Calculated properties

freestanding monolayer 2H-MoSe$_{2}$ with N$_{2}$ at the Se site; rev-vdW-DF2; stable charge state at midgap Fermi level 0.00 e
Mo on W's site in free-standing monolayer 2H-WSe2; r2SCAN+rVV10; stable charge state at midgap Fermi level 0.00 e
Ti on S's site in free-standing monolayer 2H-MoS2; dielectric-dependent range-separated hybrid r2SCAN; stable charge state at midgap Fermi level 0.00 e; maximum stable defect charge q$_{max}$ 1 e; most negative thermodynamically stable charge -1 e
Ti_Te in free-standing monolayer 2H-MoTe$_{2}$; rev-vdW-DF2; stable charge state at midgap Fermi level 0.00 e
N substituting for S in freestanding pentagonal-structured monolayer PdS$_{2}$; HSE06 (remark: a charge is only barely stable); stable charge state at midgap Fermi level 0.00 e; maximum stable defect charge q$_{max}$ 1 e; most negative thermodynamically stable charge 0.00 e
Si substituting for Ga in free-standing monolayer GaSe; rev-vdW-DF2; stable charge state at midgap Fermi level 1 e
substitutional Sn on the Ge site in a freestanding puckered GeSe monolayer; HSE06; stable charge state at midgap Fermi level 0.00 e; exclusively stable charge state 0.00 e
OH_Se substitutional complex in monolayer 1T-ZrSe$_{2}$ without substrate; rev-vdW-DF2; stable charge state at midgap Fermi level 1 e
Sn on Se's site in free-standing monolayer SnSe (puckered); r2SCAN+rVV10; stable charge state at midgap Fermi level 0.00 e
a vacancy of Pd in free-standing monolayer PdSe2 (pentagonal); rev-vdW-DF2; stable charge state at midgap Fermi level 0.00 e
substitutional carbon on the sulfur sublattice of an unsupported 2H-WS$_{2}$ monolayer at 2% tensile biaxial strain; dielectric-dependent range-separated hybrid r2SCAN; stable charge state at midgap Fermi level 0.00 e; maximum stable defect charge q$_{max}$ 0.00 e; most negative thermodynamically stable charge -1 e
Y adsorbed on free-standing single-layer InSe; rev-vdW-DF2 (remark: a further charge may be stable); stable charge state at midgap Fermi level 1 e
O2 on P's site in free-standing monolayer phosphorene; r2SCAN+rVV10; stable charge state at midgap Fermi level 0.00 e
vacancy of Zr in free-standing monolayer ZrNCl (β); rev-vdW-DF2; stable charge state at midgap Fermi level 0.00 e
an adatom of O on free-standing monolayer 1T-PtSe2; r2SCAN+rVV10; stable charge state at midgap Fermi level 0.00 e
Cl on N's site in free-standing monolayer h-BN; HSE06 (remark: a further charge may be stable; a charge is only barely stable); stable charge state at midgap Fermi level 0.00 e; maximum stable defect charge q$_{max}$ 1 e; most negative thermodynamically stable charge -1 e